Y4PtIn3 (space group P4/mmm) by GGA-PBEsol → formation enthalpy -0.71 eV atom⁻¹
InGeO3 (space group P-31m) by SevenNet-0 (machine-learned potential) → V/N 15.3 Å³/atom
TaIrCoAl (space group P4mm), Hf atom occupying a Ta lattice site, 1 in 8 by TM → density of states within about 0.4 eV of the Fermi energy 0.626 states/eV per atom
Sr2Pt3AgSn4 (space group P-4m2), Pd atom occupying a Pt lattice site (4-fold site), 1 in 12 by GGA-PBEsol → density of states within about 0.4 eV of the Fermi energy 0.459 states/eV per atom
Ba3LaO4(010) slab (space group C2/m), 9.4 Å film by r2SCAN+D3(BJ)-ATM → calculated band-gap energy 0.00 eV
InVO4 (space group Cmcm) by GGA-PBEsol → bulk elastic modulus 82 GPa [expt.: bulk modulus 69 GPa (CrVO4-type)]
Mg2YCu2Ge2(11-20) slab (space group R-3m), 10.5 Å film by HSE → density of states within about 0.2 eV of the Fermi energy 0.207 states/eV per atom
HfWTi2O8 (space group Cmmm), (010) surface, 10.0 Å film by r²SCAN → density of states within about 0.2 eV of the Fermi energy 0.626 states/eV per atom